Calculated properties

| Crystal | Space group | Method | Mean electron mass [m_e] |
|---|---|---|---|
| Sr$_2$CN$_2$Cl$_2$ | C2/m | r2SCAN meta-GGA | 0.51 |
| Zr$_8$Sc$_2$O$_{19}$ | P$\bar{4}$m2 | r2SCAN meta-GGA | 1.10 |
| GaCsGeO$_4$ | P6$_3$ | r2SCAN meta-GGA | 0.40 |
| V$_2$Mg$_4$O$_9$ | P$\bar{3}$c1 | r2SCAN meta-GGA | 5.40 |
| MoSc$_6$O$_{12}$ | R$\bar{3}$ | r2SCAN meta-GGA | 7.00 |
| Cs3LaY2S6 | C2/m | r²SCAN+rVV10 | 0.53 |
| ordered Sr$_{0.25}$Ca$_{0.75}$VO$_3$ | Pm | r²SCAN+U | 1.00 |
| RbCuMnCl5 | C2/c | r²SCAN+U+rVV10 | 1.80 |
| ordered TlI$_{0.8}$Br$_{0.2}$ | Immm | r²SCAN+rVV10 | 0.37 |
| Ga$_2$CdSiO$_6$ | C2/c | r2SCAN meta-GGA | 0.36 |
| Pa$_2$Rb$_2$Te$_5$ | Cmce | r²SCAN+rVV10 | 1.50 |
| C$_7$H$_8$BrNO$_2$ | P2$_1$/c | r²SCAN+rVV10 | 3.10 |
| sodium tetrathiostannate | P$\bar{4}$2$_1$c | r2SCAN meta-GGA | 0.38 |
| BaAgF4 | C2/c | r2SCAN meta-GGA | 20.00 |
| BaLaCuO3 | Cmcm | r2SCAN meta-GGA | 1.60 |
| K$_7$O$_{12}$Cl | R$\bar{3}$ | r2SCAN meta-GGA | 14.00 |